Computed values

SrZnSi (space group I4₁md) by GGA-PBEsol -> phonon-limited resistivity at 300 K 68 μΩ cm
BaCa₃Zn₄Ge₄ (space group C2/m), -0.8% uniaxial strain along [001] by r²SCAN -> volume 23 Å³ per atom